Q: What does CCSD(T)//ωB97X-D3(BJ) give for the gas-phase dissociation Al(vinyl)Cl2 → Al(vinyl)Cl + Cl (remark: not checked against measurements)?
A: The bond dissociation energy at 0 K is 5.14 eV.

Q: What does PBE0-D3(BJ)//ωB97X-D3(BJ) give for the gas-phase dissociation MoCp(OMe)2 → MoCp(OMe) + OCH3 (remark: not checked against measurements)?
A: The bond dissociation energy at 0 K is 3.05 eV.

Task: estimate the r2SCAN-D4//ωB97X-D3(BJ) result for the gas-phase dissociation GeF2(OH)2 → GeF2(OH) + OH (remark: not checked against measurements).
Answer: bond dissociation energy at 0 K 4.23 eV

Q: What does r2SCAN-D4//ωB97X-D3(BJ) give for the vapor-phase elimination of atomic O from SbOBr2 to give SbBr2 (remark: not checked against measurements)?
A: The bond dissociation energy at 0 K is 3.11 eV.

Q: What does CCSD(T)//ωB97X-D3(BJ) give for the gas-phase dissociation MoClI → MoI + Cl (remark: not checked against measurements)?
A: The bond dissociation energy at 0 K is 3.82 eV.

Q: What does PBE0-D3(BJ)//ωB97X-D3(BJ) give for the vapor-phase elimination of atomic Br from AsFBr2 to give AsFBr (remark: not checked against measurements)?
A: The bond dissociation energy at 0 K is 2.73 eV.

Task: estimate the r2SCAN-D4//ωB97X-D3(BJ) result for the gas-phase dissociation tBuI → tBu + I (parent molecule: tert-butyl iodide) (remark: not checked against measurements).
Answer: bond dissociation energy at 0 K 2.07 eV

Task: estimate the PBE0-D3(BJ)//ωB97X-D3(BJ) result for the vapor-phase elimination of atomic F from AsFCl2 to give AsCl2 (remark: not checked against measurements).
Answer: bond dissociation energy at 0 K 4.38 eV

Task: estimate the B2GP-PLYP-D3(BJ)//ωB97X-D3(BJ) result for the gas-phase dissociation TiOF → TiF + O (remark: not checked against measurements).
Answer: bond dissociation energy at 0 K 6.95 eV

Q: What does ωB97M-V//ωB97X-D3(BJ) give for the vapor-phase elimination of atomic F from AlF3(C2H4) to give AlF2(C2H4) (remark: not checked against measurements)?
A: The bond dissociation energy at 0 K is 6.24 eV.

Task: estimate the ωB97M-V//ωB97X-D3(BJ) result for the loss of OH from GeCl(OH) to give GeCl in the gas phase (remark: not checked against measurements).
Answer: bond dissociation energy at 0 K 4.44 eV

Q: What does B2GP-PLYP-D3(BJ)//ωB97X-D3(BJ) give for the gas-phase dissociation SiH(OEt)3 → Si(OEt)3 + H (remark: not checked against measurements)?
A: The bond dissociation energy at 0 K is 4.05 eV.

Task: estimate the PBE0-D3(BJ)//ωB97X-D3(BJ) result for the dissociation of gaseous LaS into La and S atoms (remark: not checked against measurements; includes a large, rough spin-orbit shift; an atom's spin-orbit lowering may be too small).
Answer: bond dissociation energy at 0 K 5.77 eV

Q: What does PBE0-D3(BJ)//ωB97X-D3(BJ) give for the gas-phase dissociation LaCl2(SMe) → LaCl(SMe) + Cl (remark: not checked against measurements)?
A: The bond dissociation energy at 0 K is 5.27 eV.

Q: What does r2SCAN-D4//ωB97X-D3(BJ) give for the vapor-phase elimination of atomic F from TaF2(NH2) to give TaF(NH2) (remark: not checked against measurements; a ground state's spin is unsure)?
A: The bond dissociation energy at 0 K is 6.51 eV.

Q: What does ωB97M-V//ωB97X-D3(BJ) give for the gas-phase dissociation HfF4(SMe2) → HfF3(SMe2) + F (remark: not checked against measurements)?
A: The bond dissociation energy at 0 K is 7.04 eV.